Calculated properties

According to transition-state theory on rev-vdW-DF2//r2SCAN+rVV10, tetrakis(ethylmethylamido)hafnium adsorbed on a full inhibitor layer of butanal (bound by butanal → C4H8O*; 0.9 per nm²) on amorphous Si3N4 with surface densities of 4.3 NH2 and 4.3 NH per nm² (slab cell with a surface area of 1.16 nm²) (remark: not checked against measurements; crowded by its periodic images; one patch of a glass that a learned potential made; the slab has a lower form; with estimated vibrations) has an activation energy of non-dissociative desorption at 250 °C (Arrhenius) of 1.07 eV, a base-10 logarithm of the rate constant for desorption of the intact molecule in s⁻¹ at 150 °C of 7.7, a base-10 logarithm of the rate constant for desorption of the intact molecule in s⁻¹ at 250 °C of 10.1 and a base-10 logarithm of the rate constant for desorption of the intact molecule in s⁻¹ at 350 °C of 11.8.